We ran r²SCAN+rVV10 on F-43m LiZnP(110) on F-43m BP(110) and found that its work of separation is 1.03 J/m², its shortest distance across is 2.00 Å and its interface dipole is -1.69 eV.

When P42/mnm TiO2(100) on I41/a NbO2(100) is calculated with r²SCAN+rVV10 with HSE06 band edges, the valence offset (film less substrate) is -2.04 eV and the conduction offset (film less substrate) is -0.18 eV.

When Fm-3m Rh(110) on R-3m RbNdSe2(0001) is calculated with r²SCAN+rVV10 (remark: this method failed a lab check: work of separation), the work of separation is 0.36 J/m².

When P4/mmm CoPt(001) on I4/mmm K2HgO2(001) is calculated with r²SCAN+rVV10 with HSE06 band edges (remark: this method failed a lab check: a barrier's change between two metals on one substrate), the electron barrier is 2.52 eV and the hole barrier is 0.76 eV.

We ran r²SCAN+rVV10 with HSE06 band edges on a Ti(101̄1) contact to 1L-α-In₂Se₃ (tetrahedral In down) (remark: the sheet didn't stay whole; this method failed a lab check: a barrier's change between two contacts, against spectra) and found that its electron barrier is 0.481 eV and its hole barrier is 1.057 eV.

We ran HSE06+SOC on the MgS₀.₆₂₅Se₀.₃₇₅/Hg₀.₅Mg₀.₅S heterojunction, pseudomorphic on InP(001) and found that its electron barrier from the first layer into the second is -1.427 eV, its hole barrier from the first layer into the second is -0.439 eV, its calculated first layer's gap is 3.826 eV and its calculated second layer's gap is 1.959 eV.

When YGa on Si(111) is calculated with r²SCAN with HSE06 band edges (remark: this method failed its lab check), the electron barrier is 0.37 eV and the hole barrier is 0.74 eV.

We ran r²SCAN+rVV10 with HSE06 band edges on a SrAg₅(112̄1)/Ba₃SiO₅(110) Schottky contact (remark: this method failed a lab check: a barrier's change between two metals on one substrate) and found that its electron barrier is 2.37 eV and its hole barrier is 2.57 eV.

We ran r²SCAN with hybrid band edges on amorphous Ta0.9Ti0.1O2.45 on GaN (remark: a learned potential made the glass) and found that its hole barrier is 1.234 eV.

When In(101) in contact with wurtzite-structured ZnO(112̄0) is calculated with r²SCAN+rVV10, the spacing is 2.12 Å.

When Hf₅Ga₃ on a SiGe(110) substrate is calculated with r²SCAN with HSE06 band edges (remark: this method failed its lab check), the electron barrier is 0.55 eV and the hole barrier is 0.49 eV.

When VP₄ on a SiGe(001) substrate is calculated with r²SCAN with HSE06 band edges (remark: this method failed its lab check), the electron barrier is 0.81 eV and the hole barrier is 0.23 eV.

We ran r2SCAN on a Be₂Ga₂O₅/InP stack (remark: a learned potential made the glass; this method failed its lab check) and found that its insulator density is 3.870 g/cm³ and its insulator's optical permittivity is 2.958.

When BiSe₂(100) with a NdPdBi(110) overlayer is calculated with r²SCAN+rVV10, the work of separation is 1.62 J/m², the shortest distance across is 2.63 Å and the interface dipole is -1.72 eV.

When La₂Si₂O₇(001) with a Ta₂Te₃(201̄) overlayer is calculated with r²SCAN+rVV10, the shortest distance across is 2.70 Å and the interface dipole is -0.80 eV.

When Fm-3m PbS(100) on I4/mmm Sr2TiO4(001) is calculated with r²SCAN+rVV10 with HSE06 band edges, the valence offset (film less substrate) is 1.96 eV.

When Ir(100) with an Ac(100) overlayer is calculated with r²SCAN+rVV10, the work of separation is 4.45 J/m², the shortest distance across is 3.04 Å and the contact potential is -2.90 eV.

We ran r²SCAN+rVV10 on NiAl(110) in contact with Ga-ended 211 MAX-structured Ti₂GaC(0001) and found that its work of separation is 2.79 J/m², its work of adhesion (at most twice the metal's surface energy) is 2.79 J/m², its contact angle is 67 degrees and its spacing is 2.10 Å.

We ran r²SCAN+rVV10 on Ir(001) in contact with scheelite-structured SrMoO₄(112) (remark: this method failed a lab check: a work of adhesion's change between two substrates) and found that its work of separation is 0.99 J/m², its work of adhesion (at most twice the metal's surface energy) is 0.99 J/m² and its contact angle is 136 degrees.

We ran HSE06+SOC on the In₀.₅₆₂₅Al₀.₁₈₇₅Ga₀.₂₅As₀.₇₅Sb₀.₂₅/Al₀.₁₈₇₅Ga₀.₈₁₂₅Sb heterojunction, pseudomorphic on GaSb(001) and found that its electron barrier from the first layer into the second is 0.675 eV, its hole barrier from the first layer into the second is -0.332 eV, its calculated first layer's gap is 0.457 eV and its calculated second layer's gap is 0.800 eV.

When Nb₅Si₃ on a Si(001) substrate, with H segregation is calculated with r²SCAN with HSE06 band edges (remark: this method failed its lab check), the electron barrier is 0.38 eV and the hole barrier is 0.73 eV.

We ran r²SCAN+rVV10 on C2/m Ni3Sn4(20-1) on P63/mmc CaIn2P2(0001) and found that its shortest distance across is 2.50 Å and its interface dipole is -0.08 eV.

We ran r²SCAN+rVV10 on Au(100) with an orthorhombic SrZrO₃(010) overlayer (remark: this method missed its lab check) and found that its static permittivity of the film's bulk crystal along the normal is 36.0 and its electronic permittivity of the film's bulk crystal along the normal is 4.25.

We ran r²SCAN+rVV10 on CdAs₂O₆(101̄2) with a TiW(100) [bcc (100)] overlayer (remark: this method failed a lab check: work of separation) and found that its work of separation is 4.08 J/m².